First-principles data

We ran r2SCAN on Mg3RhIn3 [P63/mmc] and found that its resistivity times mean free path along worst axis is 17.0 ×10⁻¹⁶ Ω m².

When BaSrSb [P4/nmm, no. 129] is calculated with r²SCAN+rVV10, the resistivity times mean free path along worst axis is 600 ×10⁻¹⁶ Ω m².